Calculations on the (001) surface plane of testibiopalladite (PdSbTe) (film thickness 10.0 Å) with LDA yield a computed band-gap energy of 0.00 eV. In experiments on bulk PdSbTe (cobaltite type), the band gap is 0 eV (a metal, no gap).

With GGA-PBEsol, we obtain for C substituting for N (site 6 of 6) in InAl5N6 (P3m1) (1 in 24) a computed largest spacing between adjacent energy levels near the Fermi level of 0.932 eV and a computed energy of the lowest unoccupied state relative to the highest occupied state of 0.000 eV.

With vdW-DF-cx+U, we obtain for a neutral Ni vacancy in ilmenite NiTiO3 (R-3) (40-atom cell) (remark: not the ground state) a total spin moment m<sub>s</sub> of the cell of 12 Bohr magnetons and a maximum local spin moment of 1.691 Bohr magnetons.

With bond-order (force field), we obtain for the (110) surface plane of cadmium telluride CdTe (film thickness 11.5 Å) a surface energy of 0.57 J m-2.